First-principles data

| Formula | Case | Method | Remark | Equilibrium charge state for any Fermi level position in the Si gap [e] |
|---|---|---|---|---|
| Ge on Si's site near the interface of HfO2/SiO2 on Si(001) | 0.2 Å deep in amorphous HfO2 from its first interface with SiO2, interface 2, site bonded to 4 O | TASK | one site in one model; shallow levels aren't counted | 0.00 |